{"formula": "Ge(100)-(2×1), with one H on each dimer atom", "case": "band of the antisymmetric N-C stretch of CH3 bonded to N (mixed with the skeletal bend at Hf bonded to Ge and three N; rock of CH3 bonded to N; 3 modes per cell) at the reacting site after the step Ge-H* + Hf(NMe2)4 → Ge-Hf(NMe2)3* + HNMe2, 1.3 nm² cell", "xc": "r2SCAN+rVV10", "remark": "not checked against measurements; this method's intensities are noisy on Si and Ge, and weak ones by twofold or more; the product may have lower forms", "infrared intensity per cell for polarization perpendicular to the surface [km/mol]": 19}
{"formula": "Si dangling bond (backed by two Si and one O) with added OH near the interface of HfO2 on Si(001)", "case": "0.6 Å inside the Si from interface 2, where its bottom (001) surface meets HfO2", "xc": "DFT-r2SCAN", "remark": "one site in one model; shallow levels aren't counted; a lower structure may be missing", "charge state stable for all Fermi levels in the Si band gap [e]": 0.00}
{"formula": "HfO2 (polar orthorhombic, No. 29) doped with La and Mo on 12.5% and 6.25% of the cation sites respectively", "case": "fully relaxed, one Hf26La4Mo2O64 SQS, lowest unconstrained polarization switching pathway found for 32 f.u.", "xc": "DFT (LDA)", "remark": "not checked against measurements; the path passes a structure below both polar states", "energy barrier to polarisation reversal, ΔEb [meV per formula unit]": 16.5}
{"formula": "Ru(0001) at a terrace loading of 8.9 O/nm²", "case": "etch step *RuO2 + *O → RuO3(g) (the Ru is an adatom, and takes O from the terrace), surface unit cell of 1.01 nm²", "xc": "r2SCAN+rVV10", "r(Ru-O) at the TS, bond formed [Å]": 2.15, "r‡(Ru-O), shorter of two cleaved bonds [Å]": 2.11, "Ru-O distance at the transition state, a bond that the reaction breaks, longer of two [Å]": 2.38, "lower bound on the imaginary frequency of the first-order saddle point [1/cm]": 186}
{"formula": "Co_6/TiN(100) (clean surface)", "case": "minimum-energy configuration found, non-reacted with the surface", "xc": "RPBE", "remark": "the same calculation in r2SCAN+rVV10 missed its lab check", "binding energy per atom relative to isolated adatoms (positive = bound) [eV]": 1.24, "dissociation energy for loss of one atom as an isolated adatom [eV]": 1.40, "formation energy per atom relative to the bulk metal [eV]": 1.26, "per-atom atomisation energy of the adsorbed cluster into gas-phase atoms, leaving the clean slab [eV]": 3.09, "E_4 + E_2 − EN (adsorbed clusters, N the total number of atoms) [eV]": 2.22, "E_3 + E_3 − EN (adsorbed clusters, N the total number of atoms) [eV]": 2.76}
{"formula": "W(110) (clean surface)", "case": "surface W atom (bonded to 10 W, and to O of the adsorbate; 0.1 Å above the adsorbate-free surface's top heavy atom) beside intact adsorbed iPrOH, areal coverage of 0.88 per square nanometer", "xc": "RPBE ΔSCF on r2SCAN+rVV10 geometries", "remark": "its lab check passed, but had no case like this", "W 4f7/2 XPS peak position on a Fermi-referenced binding-energy scale calibrated with one measured line [eV]": 31.45, "ΔBE(W 4f7/2) vs. the substrate peak [eV]": 0.06}
{"formula": "RuAl", "sg": "Pm-3m", "case": "native Al interstitial", "xc": "DFT-PBEsol", "remark": "the same calculation in r2SCAN missed its lab check on diffusion in compounds; its lowest form is Al on Ru's site plus Ru interstitial; a lower path may exist; uses lower magnetic states in which it wasn't relaxed", "migration barrier [eV]": 0.27, "Q (formation plus migration), stoichiometric crystal at 300 °C [eV]": 5.83, "Esp − E_unrec, saddle point minus unreconstructed defect [eV]": 0.27}
{"formula": "attack of H2SO4(aq) that breaks the Si–N bond of Si(NHSiH3)2(OH)-NHSiH3 (a cluster representing silicon nitride)", "case": "associative mechanism, 3 additional explicit waters, preformed etchant complex at 1 mol/L", "xc": "LC-ωPBE-D3(BJ)/SMD//B3LYP-D4", "remark": "this method missed its lab check; ωB97M-V's Si-N barriers are far below those from measured etch rates", "ΔG‡(25 °C, largest rise from reactants or any earlier minimum) [kJ/mol]": 24.5, "base-10 logarithm of the per-bond Eyring rate in s⁻¹ at 25 °C and a pre-associated etchant concentration of 1 mol L⁻¹": 8.5}
{"formula": "dissociation of SnCl3I into SnCl3 and I in the gas phase", "xc": "ωB97M-V//ωB97X-D3(BJ)", "remark": "not checked against measurements", "bond cleavage energy at 0 K [eV]": 2.34}
{"formula": "freestanding (011)-oriented Hf0.5Zr0.5O2 thin film 8 cation layers thick, cut from the ferroelectric orthorhombic Pca2_1 phase", "case": "P along c, Hf and Zr ordered on alternate planes, F substituted for 3 O per 37 Å² on each face, 2 F per O removed", "xc": "r2SCAN+rVV10", "remark": "not checked against measurements", "energy of the parent bulk crystal relative to the bulk monoclinic (P21/c) phase [meV per cation]": 38.7, "ΔE_vac (P+ surface minus P− surface) [eV]": -1.20}
{"formula": "InGaZnO4 (amorphous, quench rate = 270 K/ps)", "case": "In atom (bonded to 6 O; 3.39 Å from the defect) at interstitial H (charge -1; as a hydroxyl; nearest metals Zn at 2.6 Å, In at 2.6 Å, In at 2.7 Å, Ga at 3.0 Å and In at 3.4 Å)", "xc": "HSE06 on r2SCAN geometries", "remark": "such values missed their lab check, which had only other elements; a learned potential made the glass; metals trap two of the electrons, and in HSE06 such forms are almost never as stable as charge +1", "¹¹⁵In quadrupole coupling C_Q (eQV_zz/h) [MHz]": -98}
{"formula": "stack of α-In2Se3-type In2S3 (fourfold side up), α-In2Se3-type In2S3 (fourfold side down) and α-In2Se3-type In2S3 (fourfold side down) (bottom to top) in AcBbA BcCaB CaAbC stacking", "case": "stacking written from the bottom layer up, anion sites capitalized", "xc": "DFT (LDA)", "remark": "not checked against measurements; rough, as the gap is nearly or fully closed", "atom-averaged electrostatic potential of layer 2 minus that of layer 1 (counting from the bottom) [mV]": 129.7, "atom-averaged electrostatic potential of layer 3 minus that of layer 2 (counting from the bottom) [mV]": -1242.0}
{"formula": "amorphous HfO2 surface with an OH density of 6.7 nm⁻²", "case": "reaction Hf(NMe2)4 → HfC8H24N4(H)* (in which the surface's O-H bond parts, with what it took from the surface in brackets; Hf(NMe2)4 = tetrakis(dimethylamido)hafnium) at a full inhibitor layer of benzenethiol (bound by PhSH + OH* → C6H5S* + H2O; 4.2 per nm²), 1.19 nm² surface unit cell, gas-phase pressure of 10 Pa", "xc": "transition-state theory on r2SCAN+rVV10", "remark": "not checked against measurements; a product has no bond to the surface, and might desorb; an unconfirmed saddle; one patch of a glass that a learned potential made; other bonds change too; with estimated vibrations", "decadic logarithm of the reverse reaction rate constant, k in s⁻¹, at 250 °C": -0.6}
{"formula": "isolated K⁰–Lu⁰ atom pair", "case": "CM-frame energies, classical scattering off the repulsive wall of the lowest electronic state found", "xc": "scalar-relativistic PBE0", "remark": "not checked against measurements", "diffusion cross section at 100 eV [Å²]": 4.34, "diffusion cross section at 300 eV [Å²]": 2.60, "diffusion cross section at 1000 eV [Å²]": 1.39, "diffusion cross section at 3000 eV [Å²]": 0.723}
{"formula": "amorphous GaZnO_x (Ga/Zn = 1/5)", "case": "O atom (bonded to 1 Ga and 2 Zn; to 1 Ga and 3 Zn without the defect; 3.82 Å from the defect) at interstitial H (charge +1; as a hydroxyl; nearest metals Zn at 2.3 Å, Zn at 2.4 Å, Zn at 2.5 Å, Zn at 2.7 Å and Zn at 2.7 Å)", "xc": "DFT-r2SCAN", "remark": "not checked against measurements; a learned potential made the glass; includes a lasting rearrangement of the glass; without the cell's charged background, about 0.2 eV higher per unit of positive charge; with the core hole its sign may differ", "initial-state O 1s core-level binding energy shift relative to the O average in the defect-free film [eV]": -0.15, "initial-state O 1s core-level shift (CLS) from the same atom's binding energy in the pristine structure [eV]": -0.17}
{"formula": "the aqueous cleavage of the Si-O bond of Si(CH3)2F-OSiH3 (a cluster model of a low-k organosilicate) by acid hydrolysis with H3O⁺", "case": "3 further explicit waters, etchant at 1 mol/L, associative path", "xc": "PBE0-D3(BJ)/SMD//B3LYP-D4", "remark": "this method missed its lab check; probably too high, as the hydronium must stay beside the bond", "ΔG‡(25 °C, largest rise from reactants or any earlier minimum) [kJ/mol]": 99.4, "log10(k_Eyring/s⁻¹) per bond at 25 °C with 1 mol/L etchant": -4.6}
{"formula": "β-Si3N4", "case": "C substituting for N adjacent to the N vacancy, charge +2, on the N site with 3 Si at 1.73 Å and the N site with 3 Si at 1.73 to 1.74 Å, atom: Si with 1 C at 1.68 Å and 2 N at 1.69 Å, 1.7 Å from the defect", "xc": "PBEsol ΔSCF on r2SCAN geometries", "remark": "such values missed their lab check; the frozen core may make Si's shifts 10 to 20% too large", "binding-energy shift of the Si 2p photoemission peak from its position in the defect-free material [eV]": 0.26}
{"formula": "substitutional palladium on an titanium site in a-Ti42C17N41", "case": "unweighted average over sites", "xc": "RPBE on r2SCAN geometries", "remark": "not checked against measurements; a learned potential made the glass; some hops end in hardly any well; sites were chosen for an easy hop of the host's atom", "Em (hop into adjacent Ti vacancy) [eV]": 0.47}
{"formula": "gas-phase reaction Si(CH3)2(N(CH3)2)2 + B(OH)(OSiH3)2 → Si(CH3)2(N(CH3)2)(OB(OSiH3)2) + HN(CH3)2", "case": "second reactant: a molecular model of boron's hydroxyl; surface modeled: silica", "xc": "transition-state theory with Eckart tunneling on PBE0-D3(BJ)//ωB97X-D3(BJ)", "remark": "not checked against measurements; part of the path wasn't followed, so the barrier may be higher", "log10 rate constant (cm3 molecule-1 s-1, 100 °C, high-P limit)": -23.5, "log10 rate constant (cm3 molecule-1 s-1, 200 °C, high-P limit)": -22.1, "log10 rate constant (cm3 molecule-1 s-1, 300 °C, high-P limit)": -21.1, "log10 rate constant (cm3 molecule-1 s-1, 400 °C, high-P limit)": -20.4}
{"formula": "rutile TiO2 with 4 F_O and 1 V_Ti per 16-f.u. cell", "case": "lowest-energy config. found, stress = 0, SG P1, ideal rutile axes, a ≤ b", "xc": "DFT (LDA)", "remark": "the same calculation in PBEsol on the r2SCAN+rVV10 structure missed its lab check", "ε∞,aa": 6.50, "ε∞ along b": 6.56, "ε^∞_cc": 7.65}
{"formula": "rutile TiO2 with 4 Ge for Ti in 8 formula units", "case": "one quasi-random cell, stress-free, space group Cm, the ideal rutile cell's axes a ≤ b, single domain at 0 K and fixed strain", "xc": "DFT-PBEsol", "remark": "the same calculation in r2SCAN+rVV10 missed its lab check; the cell is polar, so this may be a frozen ferroelectric's response; undoped rutile TiO2 comes out much too soft", "smallest eigenvalue of the static dielectric tensor": 38.8, "intermediate principal static relative permittivity": 44.7, "ε_static (largest eigenvalue)": 46.2}
{"formula": "the gas-phase dissociative electron attachment e⁻ + Ni(NH2)2 → Ni(NH2) + NH2⁻", "xc": "r2SCAN-D4//ωB97X-D3(BJ)", "remark": "not checked against measurements", "thermochemical threshold at 0 K [eV]": 2.89}
{"formula": "amorphous Al2O3 surface with an OH density of 7.2 nm⁻²", "case": "reaction O-H* + AsH3 → O-AsH2* + H2, 1.11 nm² surface unit cell, gas-phase pressure of 10 Pa", "xc": "transition-state theory on ωB97M-V//r2SCAN+rVV10", "remark": "r2SCAN+rVV10 missed its lab check on sticking probabilities; a lower path may exist; one patch of a glass that a learned potential made; the slab has a lower form", "Arrhenius activation energy of the reaction from the adsorbed state at 250 °C [eV]": 2.07, "log10(k/s⁻¹) from the adsorbed state at 250 °C": -8.8, "lg of the reactive collision probability at the surface at 250 °C": -21.0}
{"formula": "Si(001)-(2×1):H surface, apart from the reacting sites", "case": "reaction B2H6(g) → BH3* + BH3(g) (dissociative adsorption; one BH3 stays on the C atom) at the two atoms of one dimer (bare Si and bare C), surface cell area 2.36 nm²", "xc": "ωB97M-V//r2SCAN+rVV10 with a CCSD(T) cluster correction", "remark": "not checked against measurements; other bonds change too", "reaction energy after desorption of the gaseous product, relative to the separated reactants [eV]": -0.64}